Calculated properties

cation-codoped polar orthorhombic ZrO2 containing Mg (6.25% of cation sites) and W (6.25% of cation sites), zero stress, single Zr28Mg2W2O64 SQS, single domain, axis 1 ∥ long axis, axis 3 ∥ P (fluorite reference) / r2SCAN+rVV10 / clamped-ion contribution to the piezoelectric constant e33 0.63 C m⁻² / internal-strain contribution to the piezoelectric constant e33 -2.43 C m⁻² / clamped-ion elastic modulus C33 428 GPa
Pca2_1 ZrO2:(Y,Si) with 12.5% Y and 6.25% Si on the cation sublattice and 3.12% charge-compensating V_O on the O sublattice, zero stress, single Zr26Y4Si2O62 SQS, single domain, axis 1 ∥ long axis, axis 3 ∥ P (fluorite reference) / r2SCAN+rVV10 / clamped-ion contribution to the piezoelectric constant e33 0.49 C m⁻² / internal-strain contribution to the piezoelectric constant e33 -1.16 C m⁻² / clamped-ion elastic modulus C33 419 GPa